DFT results

| Crystal | Symmetry | Case | Functional | Remark | Surface energy σ [J m-2] |
|---|---|---|---|---|---|
| ordered W0.5Mo0.5 | Cmmm | (110) slab | r2SCAN meta-GGA | - | 3.44 |
| TiPrSbO6 | P312 | (10-12) slab | r2SCAN meta-GGA | - | 1.28 |
| W2Si | Fddd | (100) surface | DFT (PBEsol) | - | 2.84 |
| PbIn2S4 | Pnma | (301) surface | r2SCAN meta-GGA | - | 0.44 |
| NbMgN2 | P63/mmc | (10-11) slab | r2SCAN meta-GGA | - | 2.12 |
| Al2Ta3N | P4132 | (211) slab | r2SCAN+rVV10 | - | 2.71 |
| NaCa3RuO6 | R-3c | (11-20) surface | r2SCAN meta-GGA | - | 1.04 |
| Ga3NiHf2 | Cm | (20-1) slab, spin-unpolarized | r2SCAN meta-GGA | - | 1.67 |
| W3TaB4 | Pmm2 | (001) slab | DFT (PBEsol) | - | 3.13 |
| Nd5Se4 | R-3m | (10-17) slab | r2SCAN meta-GGA | perhaps lowered by a distortion | 0.54 |
| GaMg6Ge2 | P-62m | (10-11) slab | r2SCAN meta-GGA | - | 0.81 |
| Ir32In15SiB32 | C2/m | (20-1) surface | r2SCAN meta-GGA | - | 1.69 |
| zinc fluoride | Pbcn | (021) slab | r2SCAN+rVV10 | - | 0.81 |
| Bi2Sc3Te | P-3m1 | (10-12) slab | r2SCAN meta-GGA | - | 0.46 |
| VBi6O12 | R-3 | (10-11) slab | r2SCAN meta-GGA | - | 0.13 |
| rubidium tetracyanoplatinate | Imma | (101) slab | r2SCAN meta-GGA | - | 0.15 |
| Sn2Zr | P6222 | (11-20) slab | r2SCAN meta-GGA | - | 1.18 |
| BaCoO2 | Cmcm | (110) surface | r2SCAN meta-GGA | - | 0.72 |
| RuZn9Mg17O27 | R3m | (01-12) slab | r2SCAN meta-GGA | - | 0.98 |
| Ag5Pd6Sb | Pmmm | (113) slab | r2SCAN meta-GGA | - | 1.11 |
| ordered AgIn0.125Ga0.875SeS | P1 | (11-1) slab | r2SCAN meta-GGA | - | 0.39 |
| BiRhTe | P213 | (210) surface | r2SCAN meta-GGA | - | 0.97 |
| BiAg3Se4 | C2/m | (201) slab | r2SCAN+rVV10 | - | 0.58 |
| CdI2-type iridium ditelluride | - | (0001) slab | r2SCAN+D4 | - | 0.39 |
| BeW2 | I4/mcm | (001) slab | r2SCAN meta-GGA | - | 3.71 |
| spinel cadmium ferrite | - | (331) slab | r2SCAN+U+rVV10 | - | 1.48 |
| Rb2SbBr5 | Pnma | (111) surface | r2SCAN+rVV10 | - | 0.21 |
| InNi2Tm2 | Cmmm | (111) slab, spin-unpolarized | r2SCAN meta-GGA | - | 1.30 |
| Zn15Au2Nd2 | R-3m | (11-20) slab | r2SCAN meta-GGA | - | 1.22 |
| Nd2LiSi2 | P4/mbm | (310) slab | r2SCAN meta-GGA | - | 1.14 |
| Pb4TlSe5 | I4/mmm | (110) slab | r2SCAN+rVV10 | - | 0.36 |
| Cu4MgSb | F-43m | (100) slab | r2SCAN meta-GGA | - | 0.95 |